monoclinic NaSn6Ge24TcTe32 in Cm, #8, (110) surface; r²SCAN+rVV10; surface energy per unit area: 0.35 J/m^2
monoclinic Ag2HgGeS4 in Pc, #7, (010) surface; r2SCAN; surface energy per unit area: 0.19 J/m^2
monoclinic Tm2Rh3Ge5 in C2/c, #15, (021) surface; r2SCAN; surface energy per unit area: 1.25 J/m^2
hexagonal K3Pd8Hg in P63/mmc, #194, (0001) surface, same facet, different termination; r2SCAN; surface energy per unit area: 0.73 J/m^2
tetragonal TaNiB2 in I41/amd, #141, (116) surface; r2SCAN; surface energy per unit area: 2.62 J/m^2
orthorhombic Sc2NiGa2 in Amm2, #38, (100) surface, treated as non-magnetic; r2SCAN; surface energy per unit area: 1.39 J/m^2
tetragonal SrPd2As2 in I4/mmm, #139, (112) surface; r2SCAN; surface energy per unit area: 0.77 J/m^2
cubic Sc4Cu3Ag in Im-3m, #229, (110) surface; r2SCAN; surface energy per unit area: 1.36 J/m^2
Mg5Mn2O8 in Immm, (013) surface; r²SCAN+U (remark: may be polar); surface energy per unit area: 1.72 J/m^2
orthorhombic NaAlZr2N4 in Cmcm, #63, (001) surface; r²SCAN+rVV10; surface energy per unit area: 1.39 J/m^2
tetragonal Tb15PdP14 in I4/m, #87, (001) surface; r2SCAN; surface energy per unit area: 0.82 J/m^2
triclinic Y4Mg4ON2Se5BrF in P-1, #2, (20-3) surface; r²SCAN+rVV10; surface energy per unit area: 0.75 J/m^2
tetragonal CeTh3C4 in P4/mmm, #123, (110) surface; r²SCAN+rVV10; surface energy per unit area: 1.02 J/m^2
tetragonal TiTaAl2 in I4/mmm, #139, (101) surface; PBEsol; surface energy per unit area: 2.34 J/m^2
Mg2Al2Si6C7O3 in P-3m1, (01-11) surface; r²SCAN+rVV10 (remark: may be polar); surface energy per unit area: 3.14 J/m^2
CrAl2C2 in C2, (10-1) surface; r2SCAN; surface energy per unit area: 1.86 J/m^2
tetragonal NiRh3Al5O in P-4m2, #115, (001) surface; PBEsol; surface energy per unit area: 0.03 J/m^2
tetragonal CoIn3 in P42/mnm, #136, (111) surface, treated as non-magnetic; r²SCAN+rVV10; surface energy per unit area: 1.03 J/m^2
orthorhombic MnTaN2 in Cmcm, #63, (011) surface; r²SCAN+rVV10; surface energy per unit area: 2.38 J/m^2
cubic Ca2Ru2O7 in Fd-3m, #227, (211) surface; r2SCAN (remark: may be polar); surface energy per unit area: 1.43 J/m^2
orthorhombic Mg2InSbN4 in Pmn21, #31, (110) surface; r2SCAN; surface energy per unit area: 1.42 J/m^2
triclinic K2PbSnBr2Cl4 in P1, #1, (1-10) surface; r²SCAN+rVV10; surface energy per unit area: 0.25 J/m^2
hexagonal Ti2Be3Ga in P63/mmc, #194, (0001) surface; r2SCAN; surface energy per unit area: 2.17 J/m^2
Y2Po2O7 in Fd-3m, (331) surface; r2SCAN; surface energy per unit area: 0.39 J/m^2